Calculated properties

N_O in a-InGaZnO4 (cooling rate 3 K/ps) was studied in HSE06 (remark: a learned potential made the glass; not checked against measurements, and a related check on crystals missed; a single hole may be bound too weakly), where its SD of the (+1/0) CTL over sites equals 0.29 eV, its SD of the (0/-1) CTL over sites equals 0.33 eV, its σ[ε(+1/0) − E_V] over sites equals 0.27 eV and its σ[ε(0/-1) − E_V] over sites equals 0.35 eV.

gaseous NbCl4(PH3) (name: tetrachloro(phosphine)niobium) was studied in ωB97M-V//ωB97X-D3(BJ) (remark: not checked against measurements), where its electron affinity (adiabatic) equals 2.65 eV.

Within ωB97M-V//ωB97X-D3(BJ), gaseous MoCl3(NH2) (name: amidotrichloromolybdenum) (remark: the singlet is spin-contaminated, so the true gap is probably about twice this) is found to have a relative electronic energy of the singlet (triplet = 0) of 0.26 eV.

The reaction AsH2* + H* → AsH* + H2(g) (elimination from an adsorbed fragment; the group's H leaves with the other site's H) at two bonded surface atoms (Si-AsH2 and Si-H) on Si(110) slab with the remaining surface sites capped by H atoms (1.25 nm² cell) was studied in rev-vdW-DF2//r2SCAN+rVV10 (remark: not checked against measurements; a spin crossing wasn't calculated; its electronic state is in doubt; the path's product lies well above the lowest), where its reverse barrier from the adsorbed products equals -0.07 eV.

Within transition-state theory on r2SCAN+rVV10, the reaction O-AlMe2* + H2O → O-AlMe(OH)* + CH4 (co-reactant's ligand exchange; following O-H* + AlMe3 → O-AlMe2* + CH4; the grafted Al is bonded to one O and one OH of the surface) on α-cristobalite SiO2(101) with 4.9 Q3 silanols (single Si-OH) per nm² (1.63 nm² cell) (remark: this method missed its lab check on barriers) is found to have a base-10 logarithm of the rate constant (s⁻¹) at 400 °C, with the adsorbed state as the initial state of 7.1.

Within r²SCAN, tetragonal TaPd (P4/nmm, no. 129) (r2SCAN structure) is found to have a ballistic conductance per unit area across the (001) plane of 0.446 ×10¹⁵ S/m², a ballistic conductance per unit area across the (100) plane of 0.717 ×10¹⁵ S/m², a ballistic conductance per unit area across the (110) plane of 0.676 ×10¹⁵ S/m², a ballistic conductance per unit area across the (101) plane of 0.661 ×10¹⁵ S/m² and a ballistic conductance per unit area across the (111) plane of 0.658 ×10¹⁵ S/m².

Within r2SCAN+rVV10, SiH3(NMe2) adsorbed on Si0.5Ge0.5(100)-(2×1), with one Cl on each dimer atom (coverage 0.82 per nm², intact) (remark: one random arrangement of the alloy) is found to have a net Bader charge of the adsorbate of 0.03 e and a shift in the local vacuum level above the surface upon adsorption of -0.10 eV.

Within RPBE//rev-vdW-DF2, the reaction (CH3)2NNH2* → CH3N(CH2)NH2* + H* on W(110) (remark: not checked against measurements) is found to have a ΔE_rxn (species adsorbed separately) of -0.69 eV.

SiCl3OCH(CH3)2 on the mixed silicon/titanium-terminated Ti5Si3 (0001) surface was studied in optB88-vdW//rev-vdW-DF2 (remark: the same calculation in rev-vdW-DF2 missed its lab check on binding energies; the program warned about an electronic state; some starts fell apart, so it may be short-lived), where its ΔG of adsorption at 200 °C and a pressure of 10 Pa, harmonic adsorbate model equals -1.23 eV, its ΔG of adsorption at 300 °C and a pressure of 10 Pa, harmonic adsorbate model equals -0.95 eV and its ΔG of adsorption at 400 °C and a pressure of 10 Pa, harmonic adsorbate model equals -0.67 eV.

Within optB88-vdW//rev-vdW-DF2, CHCHCHCO(ads) → CCHCHCO(ads) + H(ads) on the Rh(111) surface (remark: not checked against measurements) is found to have a ΔE_rxn (species adsorbed separately) of -0.26 eV.

the surface vacancy V_Cu on Al/Cu-terminated CuAl(20-1) (C2/m structure) (ideal cut, cell with β = 125°) was studied in r²SCAN (remark: not checked against measurements; a lower path may exist; a lower form of the defect may exist; another, rearranged cut of this plane is lower; this ideal face wouldn't be stable in equilibrium), where its Vineyard attempt frequency across [0-10] equals 130 THz and its magnitude of the imaginary frequency at the saddle point, across [0-10] equals 1.7 THz.

Within r2SCAN with semicore states, an O atom (bonded to 2 In and 2 Zn at 1.98 to 2.21 Å) in amorphous In-Zn oxide (In:Zn = 2:1) (defect-free, quenched sample 2) (remark: such values missed their lab check; a learned potential made the glass) is found to have an electric quadrupole coupling constant C_Q of the O-17 nucleus of -3.11 MHz.

A surface Cu atom (bonded to H and 9 Cu, and to Si of the adsorbate; 0.1 Å above the adsorbate-free surface's top heavy atom) beside reacted SiH3(NiPr2) (split into C6H16NSi (on Cu) and H (on Cu)) on clean Cu(111) surface (coverage 1.14 per nm²) was studied in r2SCAN ΔSCF on r2SCAN+rVV10 geometries (remark: its lab check passed, but had no case like this; other products may be lower), where its Cu 2p3/2 core-level binding energy relative to E_F (calibrated against one experimental peak) equals 933.13 eV, its E_B(Cu 2p3/2) − E_B(substrate Cu 2p3/2) equals 0.33 eV, its initial-state part of BE(Cu 2p3/2) − BE(substrate Cu 2p3/2) equals 0.44 eV and its final-state (screening) contribution to the Cu 2p3/2 binding energy shift from the substrate line equals -0.11 eV.

a freestanding (11-20)-oriented α-Al2O3 (corundum structure, R-3c) film 6 cation layers thick (indexed on a 4.8 × 4.8 × 13.0 Å cell, with 2 × (O replaced by 2 F) on each face per 36 Å² cell) was studied in r2SCAN+rVV10 (remark: not checked against measurements), where its interlayer relaxation between cation layers 1 and 2 relative to the bulk (numbered from the surface, averaged over both faces) equals 0.6 %, its interlayer relaxation between cation layers 2 and 3 relative to the bulk (numbered from the surface, averaged over both faces) equals 0.0 % and its interlayer relaxation between cation layers 3 and 4 relative to the bulk (numbered from the surface, averaged over both faces) equals 0.1 %.

The reaction NH3(g) → NH2* + H* (dissociative adsorption; NH2 goes to the Si atom and H to the C atom) at two bonded surface atoms (bare Si and bare C) on 4H-polytype SiC(11-20) otherwise covered by H (1.07 nm² cell) was studied in HSE06-D3(BJ)//r2SCAN+rVV10 (remark: not checked against measurements), where its energy of adsorption before reaction, with negative values for bound states equals -1.60 eV and its ΔE_rxn from the separated reactants to the product equals -3.49 eV.

Within rev-vdW-DF2, Sn in place of one Nb atom 1.2 Å below the Si-terminated NbSi2(10-12) surface (Sn relaxes off the site) (remark: this method missed its lab check on pure metals) is found to have an energy change on replacing one niobium atom with tin (source: solid α-tin, sink: solid niobium) of 1.55 eV and an E_segr from a like site at 4.1 Å depth to this site (negative if exothermic) of -2.96 eV.